Formula & Case & Theory & Remark & Stable charge with the Fermi level at the VBM of amorphous HfO2 [e] & Stable charge with the Fermi level at the CBM of amorphous HfO2 [e] \\
\hline
V_O near the a-HfO$_{2}$/a-Al$_{2}$O$_{3}$ interface & distance to interface 2 = 0.5 Å, in a-Al$_{2}$O$_{3}$, nearest neighbors 2 × Al, 1 × Hf & HSE & one site in one model; shallow levels aren't counted; a nearby site is lower; a lower state of another sort isn't counted; a lower structure may be missing & 2 & -2 \\
an O vacancy near the interface of amorphous HfO2 on amorphous SiO2 & 3.1 Å into the amorphous SiO2 from interface 1, at a site bonded to 2 Si & r²SCAN & one site in one model; shallow levels aren't counted & 2 & -1 \\